Formula, System, Functional, Remark, "O 1s binding energy shift in the initial-state approximation, relative to the O mean in the pristine film [eV]", "O 1s binding energy shift in the initial-state approximation, relative to the same atom without the defect [eV]"
InGaZnO₄ in a low-density amorphous state at 4.75 g/cm³, "O atom (bonded to 1 In, 1 Ga and 1 Zn; 3.70 Å from the defect) at interstitial H (charge +1; as a hydroxyl; nearest metals Zn at 2.3 Å, Zn at 2.4 Å, In at 2.6 Å, Zn at 2.7 Å and Ga at 2.9 Å)", r2SCAN, "not checked against measurements; a learned potential made the glass; without the cell's charged background, about 0.2 eV higher per unit of positive charge; with the core hole its sign may differ", 0.25, 0.30
a-In–Ga–Zn–O with cation ratio In:Ga:Zn = 1:3:6, "O atom (bonded to 2 In and 1 Zn; 2.70 Å from the defect) at interstitial H (charge -1; as H on metal; nearest metals Zn at 1.7 Å, In at 1.8 Å, In at 2.7 Å, Zn at 3.3 Å and In at 3.4 Å)", r2SCAN, "not checked against measurements; a learned potential made the glass; usually not the lowest form at this charge; without the cell's charged background, about 0.2 eV higher per unit of positive charge; with the core hole its sign may differ", -0.62, -0.28
In₂O₃ in the amorphous phase, "O atom (bonded to 4 In; to 3 In without the defect; 3.45 Å from the defect) at interstitial H (charge -1; as a hydroxyl; nearest metals In at 2.6 Å, In at 2.7 Å, In at 2.7 Å, In at 3.2 Å and In at 3.2 Å)", r2SCAN, "not checked against measurements; a learned potential made the glass; it may ionize in a larger cell; metals trap two of the electrons, and in HSE06 such forms are almost never as stable as charge +1; includes a lasting rearrangement of the glass; without the cell's charged background, about 0.2 eV higher per unit of positive charge; with the core hole its sign may differ", -0.20, 0.40
amorphous In-Ga-O with In:Ga = 1:1, "O atom (bonded to 2 In and 1 Ga; 3.63 Å from the defect) at an O vacancy (charge 0; the missing O was bonded to 2 In and 1 Ga; nearest metals Ga at 1.5 Å, In at 1.7 Å, In at 2.7 Å, Ga at 3.1 Å and Ga at 3.2 Å)", r2SCAN, not checked against measurements; a learned potential made the glass; with the core hole its sign may differ, 0.27, 0.01